According to PBEsol, Ag1 Au1 (P4/mmm) (remark: doubtful) has a bulk modulus B0 of 147 GPa.
According to PET-OMAD-S (machine-learned potential), Nb1 Re2 Si8 Ta1 (P-1) has a bulk modulus B0 of 198 GPa.
At the MACE-MPA-0 (machine-learned potential) level, CaGaSi3 (Fmm2) (remark: doubtful: it relaxed to a cell whose proportions differ from the given one's by over 8%) shows a bulk modulus B0 of 55 GPa.
According to MACE-MPA-0 (machine-learned potential), Cr2 Mg1 Se4 (Fd-3m) has a bulk modulus B0 of 65 GPa.
At the PET-OMat-S (machine-learned potential) level, Cr2 Mo1 O12 Sr4 W1 (I4/mmm) (remark: not the ground state) shows a bulk modulus B0 of 150 GPa.
At the SevenNet-0 (machine-learned potential) level, Al2 Ga1 In1 O6 (R32) shows a bulk modulus B0 of 197 GPa.
According to MACE-MPA-0 (machine-learned potential), HfTiGe2Si2 (F222) has a bulk modulus B0 of 145 GPa.
According to PBEsol, Al3 Ga1 N6 Sc2 (Cm) has a bulk modulus B0 of 174 GPa.
According to PET-OMat-S (machine-learned potential), Co3 Fe2 Ni1 O8 (R-3m) has a bulk modulus B0 of 170 GPa.
At the SevenNet-0 (machine-learned potential) level, B2 Fe1 V1 (Amm2) (remark: doubtful: it relaxed to a cell whose proportions differ from the given one's by over 8%) shows a bulk modulus B0 of 246 GPa.
According to SevenNet-l3i5 (machine-learned potential), TaNbN2 (P-3m1) has a bulk modulus B0 of 322 GPa.
According to SevenNet-0 (machine-learned potential), Co1 Ni2 Rh3 (R32) has a bulk modulus B0 of 206 GPa.
According to SevenNet-0 (machine-learned potential), Ag2 Co1 Cu1 (C2/m) has a bulk modulus B0 of 112 GPa.
At the GFN1-xTB (tight binding) level, As2 Ga5 In1 P4 (P1) shows a bulk modulus B0 of 68 GPa.
At the PET-OMAD-S (machine-learned potential) level, Cd1 Hg1 S1 Se1 (P3m1) shows a bulk modulus B0 of 53 GPa.
According to PET-OMat-S (machine-learned potential), Pb3 S2 Se1 (P-3m1) has a bulk modulus B0 of 48 GPa.
At the LDA level, O6 Se2 Si1 (P2_1/c) shows a bulk modulus B0 of 51 GPa.
According to SevenNet-l3i5 (machine-learned potential), Ga1 In2 O6 Sc1 (R3) has a bulk modulus B0 of 163 GPa.
At the PBEsol level, ZnCdO2 (P4/mmm) shows a bulk modulus B0 of 161 GPa.
According to PBE, C1 Ge1 Si2 (Pmn2_1) has a bulk modulus B0 of 110 GPa.
According to PBEsol, ordered Na0.5Li0.5Cl (P4/mmm) has a bulk modulus B0 of 30 GPa.
According to PBE+D3, cubic MgRbF3 has a bulk modulus B0 of 65 GPa.
At the SevenNet-l3i5 (machine-learned potential) level, ordered Zr0.2Ti0.8N (Immm) shows a bulk modulus B0 of 281 GPa.
At the MACE-MPA-0 (machine-learned potential) level, As1 Nb1 P5 Ta3 V2 (Cm) shows a bulk modulus B0 of 197 GPa.